Computed values

compound  case  functional  remark  result
reduced-density amorphous InGaZnO₄ (ρ = 5.53 g cm⁻³)  O atom (neighbours In at 2.04 Å (which has 5 O), In at 2.10 Å (5 O), In at 2.11 Å (6 O)), defect-free, melt-quenched sample 2, broadened by 1 eV, energy scale aligned to the experimental peak of ZnO  r²SCAN with a full core hole  not checked against measurements; a learned potential made the glass  maximum cross-section σ_max of the 1st of 3 O K-edge absorption peaks 1.35 Mb; cross section at the 2nd of 3 maxima in the O K-edge NEXAFS 0.55 Mb; O K-edge absorption cross section at the 3rd of 3 peaks 0.65 Mb
amorphous In-Ga-Zn oxide (In:Ga:Zn = 10:1:1)  O atom (neighbours In at 2.07 Å (which has 5 O), In at 2.14 Å (6 O), In at 2.15 Å (5 O), In at 2.19 Å (6 O)), defect-free, quenched sample 1, 1 eV broadening, energy scale calibrated to ZnO's measured peak  r²SCAN with a full core hole  not checked against measurements; a learned potential made the glass  maximum cross-section σ_max of the 1st of 4 O K-edge absorption peaks 1.00 Mb; cross section at the 2nd of 4 maxima in the O K-edge NEXAFS 0.68 Mb; O K-edge absorption cross section at the 3rd of 4 peaks 0.77 Mb; oxygen K-edge X-ray absorption cross section at peak 4 of 4 0.70 Mb
amorphous In-Ga-Zn oxide (In:Ga:Zn = 5:1:6)  O atom (of a hydroxyl; neighbours Zn at 2.12 Å (which has 4 O), Zn at 2.18 Å (4 O), In at 2.22 Å (5 O); H at 0.972 Å; 0.97 Å from the defect) at interstitial H (charge +1; as a hydroxyl; nearest metals Zn at 2.5 Å, Zn at 2.6 Å, In at 2.7 Å, In at 3.0 Å and Zn at 3.3 Å), 1 eV broadening, energy scale calibrated to ZnO's measured peak  r²SCAN with half a core hole  not checked against measurements; a learned potential made the glass  maximum cross-section σ_max of the 1st of 2 O K-edge absorption peaks 1.15 Mb; cross section at the 2nd of 2 maxima in the O K-edge NEXAFS 1.16 Mb
amorphous In-Ga-Zn-O (In:Ga:Zn = 3:1:1)  O atom (neighbours In at 2.07 Å (which has 5 O), In at 2.10 Å (5 O), In at 2.24 Å (6 O), In at 2.33 Å (6 O)), defect-free, melt-quenched sample 1, broadened by 1 eV, energy scale aligned to the experimental peak of ZnO  r²SCAN with a full core hole  not checked against measurements; a learned potential made the glass  maximum cross-section σ_max of the 1st of 2 O K-edge absorption peaks 1.13 Mb; cross section at the 2nd of 2 maxima in the O K-edge NEXAFS 0.64 Mb
amorphous In-Ga-Zn-O (In:Ga:Zn = 3:1:2)  O atom (neighbours Ga at 1.84 Å (which has 4 O), Zn at 1.95 Å (5 O), Zn at 2.04 Å (4 O), In at 2.15 Å (6 O)), quench 2, defect-free, rearranged to lower energy, 1 eV broadening, energies calibrated to expt. ZnO peak  r²SCAN with a full core hole  not checked against measurements; a learned potential made the glass  maximum cross-section σ_max of the 1st of 3 O K-edge absorption peaks 1.23 Mb; cross section at the 2nd of 3 maxima in the O K-edge NEXAFS 0.77 Mb; O K-edge absorption cross section at the 3rd of 3 peaks 0.49 Mb
amorphous In2O3  O atom (neighbours In at 2.06 Å (which has 5 O), In at 2.07 Å (6 O), In at 2.12 Å (6 O)), defect-free, quenched sample 4, 1 eV broadening, energy scale calibrated to ZnO's measured peak  LAK with a full core hole on r²SCAN geometries  not checked against measurements; a learned potential made the glass  maximum cross-section σ_max of the 1st of 2 O K-edge absorption peaks 0.91 Mb; cross section at the 2nd of 2 maxima in the O K-edge NEXAFS 0.86 Mb
amorphous In-Zn oxide (In:Zn = 1:3)  O atom (neighbours Zn at 2.00 Å (which has 5 O), In at 2.03 Å (5 O), In at 2.05 Å (4 O); 2.31 Å from the defect) at an O vacancy (charge +2; the missing O was bonded to 2 In and 2 Zn; nearest metals In at 2.1 Å, Zn at 2.6 Å, Zn at 2.6 Å, In at 2.7 Å and Zn at 3.2 Å), 1 eV broadening, energy scale calibrated to ZnO's measured peak  r²SCAN with a full core hole  not checked against measurements; a learned potential made the glass; includes a lasting rearrangement of the glass  maximum cross-section σ_max of the 1st of 4 O K-edge absorption peaks 0.72 Mb; cross section at the 2nd of 4 maxima in the O K-edge NEXAFS 0.70 Mb; O K-edge absorption cross section at the 3rd of 4 peaks 0.87 Mb; oxygen K-edge X-ray absorption cross section at peak 4 of 4 0.40 Mb
amorphous In-Ga-Zn-O (In:Ga:Zn = 1:3:2)  O atom (neighbours Ga at 1.88 Å (which has 4 O), Ga at 1.91 Å (4 O), Ga at 1.96 Å (5 O)), defect-free, melt-quenched sample 4, broadened by 1 eV, energy scale aligned to the experimental peak of ZnO  r²SCAN with a full core hole  not checked against measurements; a learned potential made the glass  maximum cross-section σ_max of the 1st of 3 O K-edge absorption peaks 0.98 Mb; cross section at the 2nd of 3 maxima in the O K-edge NEXAFS 1.15 Mb; O K-edge absorption cross section at the 3rd of 3 peaks 0.37 Mb
a-InGaO (In:Ga = 3:1)  O atom (neighbours In at 2.15 Å (which has 5 O), In at 2.16 Å (5 O), In at 2.30 Å (6 O), In at 2.33 Å (6 O); 1.95 Å from the defect) at an O vacancy (charge +2; the missing O was bonded to 4 In; nearest metals In at 2.0 Å, In at 2.2 Å, In at 2.3 Å, In at 3.0 Å and Ga at 3.2 Å), 1 eV line broadening, absolute energy scale set by the measured peak of ZnO  LAK with a full core hole on r²SCAN geometries  not checked against measurements; a learned potential made the glass  maximum cross-section σ_max of the 1st of 3 O K-edge absorption peaks 1.11 Mb; cross section at the 2nd of 3 maxima in the O K-edge NEXAFS 0.76 Mb; O K-edge absorption cross section at the 3rd of 3 peaks 0.41 Mb
amorphous In-Ga-Zn-O (In:Ga:Zn = 5:1:3)  O atom (neighbours Zn at 1.96 Å (which has 4 O), Zn at 1.98 Å (4 O), In at 2.16 Å (5 O), In at 2.28 Å (6 O)), defect-free, melt-quenched sample 3, broadened by 1 eV, energy scale aligned to the experimental peak of ZnO  r²SCAN with a full core hole  not checked against measurements; a learned potential made the glass  maximum cross-section σ_max of the 1st of 2 O K-edge absorption peaks 1.22 Mb; cross section at the 2nd of 2 maxima in the O K-edge NEXAFS 0.78 Mb
a-InGaO (In:Ga = 1:1)  O atom (neighbours Ga at 1.84 Å (which has 4 O), Ga at 1.84 Å (4 O), In at 2.08 Å (5 O)), defect-free, melt-quenched sample 4, broadened by 1 eV, energy scale aligned to the experimental peak of ZnO  r²SCAN with half a core hole  not checked against measurements; a learned potential made the glass  maximum cross-section σ_max of the 1st of 2 O K-edge absorption peaks 1.15 Mb; cross section at the 2nd of 2 maxima in the O K-edge NEXAFS 0.94 Mb
a-InZnO (In:Zn = 1:1)  O atom (neighbours Zn at 1.93 Å (which has 5 O), In at 1.99 Å (5 O), In at 2.11 Å (6 O)), defect-free, melt-quenched sample 3, broadened by 1 eV, energy scale aligned to the experimental peak of ZnO  r²SCAN with half a core hole  not checked against measurements; a learned potential made the glass  maximum cross-section σ_max of the 1st of 4 O K-edge absorption peaks 0.83 Mb; cross section at the 2nd of 4 maxima in the O K-edge NEXAFS 1.02 Mb; O K-edge absorption cross section at the 3rd of 4 peaks 0.75 Mb; oxygen K-edge X-ray absorption cross section at peak 4 of 4 0.44 Mb
amorphous In-Ga-Zn-O (In:Ga:Zn = 1:2:1)  O atom (of a hydroxyl; neighbours Ga at 1.85 Å (which has 4 O), In at 2.11 Å (6 O); H at 1.003 Å; 1.0 Å from the defect) at interstitial H (charge +1; as a hydroxyl; nearest metals Ga at 2.5 Å, Ga at 2.5 Å, In at 2.6 Å, Ga at 2.9 Å and Ga at 3.3 Å), 1 eV line broadening, absolute energy scale set by the measured peak of ZnO  r²SCAN with a full core hole  not checked against measurements; a learned potential made the glass  maximum cross-section σ_max of the 1st of 3 O K-edge absorption peaks 0.70 Mb; cross section at the 2nd of 3 maxima in the O K-edge NEXAFS 1.89 Mb; O K-edge absorption cross section at the 3rd of 3 peaks 0.49 Mb
amorphous In-Ga-Zn-O (In:Ga:Zn = 4:1:1)  O atom (neighbours In at 2.09 Å (which has 4 O), Zn at 2.22 Å (5 O), In at 2.22 Å (5 O), In at 2.28 Å (6 O)), defect-free, melt-quenched sample 4, broadened by 1 eV, energy scale aligned to the experimental peak of ZnO  r²SCAN with half a core hole  not checked against measurements; a learned potential made the glass  maximum cross-section σ_max of the 1st of 4 O K-edge absorption peaks 1.22 Mb; cross section at the 2nd of 4 maxima in the O K-edge NEXAFS 1.20 Mb; O K-edge absorption cross section at the 3rd of 4 peaks 0.78 Mb; oxygen K-edge X-ray absorption cross section at peak 4 of 4 0.37 Mb
amorphous In-Ga-Zn oxide (In:Ga:Zn = 2:1:1)  O atom (neighbours Ga at 1.90 Å (which has 6 O), Zn at 2.02 Å (4 O), In at 2.12 Å (5 O), In at 2.29 Å (6 O)), defect-free, quenched sample 3, 1 eV broadening, energy scale calibrated to ZnO's measured peak  r²SCAN with half a core hole  not checked against measurements; a learned potential made the glass  maximum cross-section σ_max of the 1st of 2 O K-edge absorption peaks 1.12 Mb; cross section at the 2nd of 2 maxima in the O K-edge NEXAFS 0.94 Mb
amorphous In-Ga-Zn-O (In:Ga:Zn = 2:1:2)  O atom (neighbours In at 2.07 Å (which has 5 O), In at 2.13 Å (5 O), In at 2.15 Å (5 O), Zn at 2.20 Å (4 O)), defect-free, melt-quenched sample 3, broadened by 1 eV, energy scale aligned to the experimental peak of ZnO  LAK with a full core hole on r²SCAN geometries  not checked against measurements; a learned potential made the glass  maximum cross-section σ_max of the 1st of 3 O K-edge absorption peaks 1.19 Mb; cross section at the 2nd of 3 maxima in the O K-edge NEXAFS 0.64 Mb; O K-edge absorption cross section at the 3rd of 3 peaks 0.63 Mb
amorphous In-Ga-Zn-O (In:Ga:Zn = 1:1:2)  O atom (neighbours Ga at 1.84 Å (which has 5 O), Zn at 1.98 Å (4 O), In at 2.11 Å (5 O), In at 2.35 Å (6 O)), defect-free, melt-quenched sample 3, broadened by 1 eV, energy scale aligned to the experimental peak of ZnO  r²SCAN with half a core hole  not checked against measurements; a learned potential made the glass  maximum cross-section σ_max of the 1st of 2 O K-edge absorption peaks 1.09 Mb; cross section at the 2nd of 2 maxima in the O K-edge NEXAFS 0.74 Mb
amorphous In-Ga-Zn oxide (In:Ga:Zn = 4:2:3)  O atom (neighbours In at 2.05 Å (which has 5 O), In at 2.10 Å (5 O), In at 2.11 Å (6 O)), defect-free, quenched sample 2, 1 eV broadening, energy scale calibrated to ZnO's measured peak  r²SCAN with a full core hole  not checked against measurements; a learned potential made the glass  maximum cross-section σ_max of the 1st of 2 O K-edge absorption peaks 1.05 Mb; cross section at the 2nd of 2 maxima in the O K-edge NEXAFS 0.71 Mb
amorphous In-Ga-Zn-O (In:Ga:Zn = 1:1:4)  O atom (neighbours Zn at 1.93 Å (which has 2 O), Zn at 2.05 Å (4 O), In at 2.14 Å (5 O), In at 2.15 Å (5 O); 3.14 Å from the defect) at an O vacancy (charge 0; the missing O was bonded to 1 In and 3 Zn; nearest metals Zn at 1.5 Å, Zn at 1.7 Å, Zn at 1.8 Å, In at 2.3 Å and Zn at 3.3 Å), 1 eV line broadening, absolute energy scale set by the measured peak of ZnO  r²SCAN with half a core hole  not checked against measurements; a learned potential made the glass  maximum cross-section σ_max of the 1st of 3 O K-edge absorption peaks 0.89 Mb; cross section at the 2nd of 3 maxima in the O K-edge NEXAFS 1.00 Mb; O K-edge absorption cross section at the 3rd of 3 peaks 0.51 Mb